With GGA-PBEsol, we obtain for tetragonal W₄N₃ (I4/mmm, No. 139) an E_form of -0.10 eV per atom.
Calculations on trigonal Hg₂AsBr (P3m1, No. 156) with SevenNet-0 (machine-learned potential) yield an E_form of -0.09 eV per atom.
With rev-vdW-DF2, we obtain for Ge2BiSb3Te8 (Cm) an E_form of -0.02 eV per atom.
Calculations on rhombohedral Pb₆PAs₃ (R3̄m, No. 166) with PET-MAD-S 1.6 (machine-learned potential) yield an E_form of 0.19 eV per atom.
Calculations on thiospinel CuIr2S4 (Fd-3m) with SevenNet-0 (machine-learned potential) yield an E_form of -0.36 eV per atom.
With PBE+D3(BJ), we obtain for trigonal Sn₂SSe₃ (P3m1, No. 156) an E_form of -0.41 eV per atom.
With GGA-PBEsol, we obtain for rhombohedral CuGaTe₂ (copper gallium telluride) (R3̄m, No. 166) an E_form of -0.10 eV per atom. Experiment gives CuGaTe2 (I-42d) a formation enthalpy of -168.2 kJ/mol.
Calculations on trigonal Ag₂ClBr (P3m1, No. 156) with r²SCAN yield an E_form of -0.54 eV per atom.
With r²SCAN, we obtain for rhombohedral GeSb₂Te₄ (GST124) (R3̄m, No. 166) an E_form of 0.04 eV per atom. When GeSb2Te4 (R-3m) is measured, the formation enthalpy is -79.14 kJ/mol (layered tetradymite-like, 298 K, silver-saturated, extrapolated from 455-505 K, EMF of galvanic cells).
Calculations on trigonal CsCu₃O₂ (P3̄m1, No. 164) with GGA-PBE yield an E_form of -0.75 eV per atom.
Calculations on SiO2 (P6222) with WC (remark: doubtful: it includes the strain energy of another functional's geometry) yield an E_form of -2.84 eV per atom. When SiO2 (amorphous, glass) is measured, the formation enthalpy is -903.49 kJ/mol, or -3.1213 eV/atom.
Calculations on tetragonal Ca₂CuSbO₄ (P4/mmm, No. 123) with r2SCAN+D3(BJ) (remark: doubtful: it includes the strain energy of another functional's geometry) yield an E_form of -1.92 eV per atom.
With r²SCAN, we obtain for monoclinic Ti₄CoNi₃Si₄ (Pm, No. 6) an E_form of -0.84 eV per atom.
With PET-MAD-S 1.6 (machine-learned potential), we obtain for Nb6AlAs (Pm-3) an E_form of -0.36 eV per atom.
Calculations on fluorite hafnium oxide with RPBE (remark: doubtful: it includes the strain energy of another functional's geometry) yield an E_form of -3.27 eV per atom. Experiment gives HfO2 (phase not stated) a formation enthalpy of -271 kcal/mol, or -3.92 eV/atom (298 K).
Calculations on Hf2Zr3S10 (I4/mmm) with GGA-PBEsol yield an E_form of -1.32 eV per atom.
With optB88-vdW, we obtain for rock-salt TiN (Fm-3m) an E_form of -2.19 eV per atom. When TiN (Fm-3m) is measured, the formation enthalpy is -80.5 kcal/mol, or -1.75 eV/atom (face-centred cubic).
Calculations on BAl2As2Sb (Cm) with GGA-PBEsol yield an E_form of 0.02 eV per atom.
Calculations on trigonal Pb₆C₅Ge (P3m1, No. 156) with MACE-MPA-0 (machine-learned potential) (remark: doubtful: it includes the strain energy of another functional's geometry) yield an E_form of 1.27 eV per atom.
Calculations on orthorhombic CsPbBr₂I (Amm2, No. 38) with GGA-PBEsol yield an E_form of -1.32 eV per atom.
With LDA, we obtain for monoclinic HfPtS₄ (P2/m, No. 10) (remark: doubtful: it includes the strain energy of another functional's geometry) an E_form of -1.02 eV per atom.
With PET-OMat-S (machine-learned potential), we obtain for tetragonal TaW₂ (I4/mmm, No. 139) an E_form of -0.11 eV per atom.
Calculations on monoclinic Ag₄GeCS₆ (Cm, No. 8) with GGA-PBE yield an E_form of -0.02 eV per atom.
Calculations on tetragonal Cs₃MnBr₅ (I4/mcm, No. 140) with GGA-PBEsol yield an E_form of -1.60 eV per atom.
Calculations on trigonal GeSiO₄ (P321, No. 150) with GGA-PBEsol yield an E_form of -2.27 eV per atom.
With LDA, we obtain for trigonal In₂Ga₄NSb₅ (P3m1, No. 156) an E_form of 0.07 eV per atom.
With rev-vdW-DF2, we obtain for rhombohedral TiW₂Se₆ (R3̄, No. 148) an E_form of -0.58 eV per atom.
Calculations on NaLi5P2 (P3m1) with LDA yield an E_form of -0.67 eV per atom.
Calculations on tetragonal V₂ReO₆ (P4₂/mnm, No. 136) with PBE+U yield an E_form of -2.32 eV per atom.
With MACE-MPA-0 (machine-learned potential), we obtain for InGa2AlO6 (Cm) an E_form of -2.20 eV per atom.
With MACE-MPA-0 (machine-learned potential), we obtain for orthorhombic GeZr₂SiO₈ (Cmm2, No. 35) an E_form of -2.76 eV per atom.
With GGA-PBEsol, we obtain for Ga6P4SbAs (Pm) an E_form of -0.30 eV per atom.